Computed values

Bi2S2Te (R-3m), sheet, 2 layers | rVV10 | calculated smallest valence-to-conduction band gap at the same k-point 0.979 eV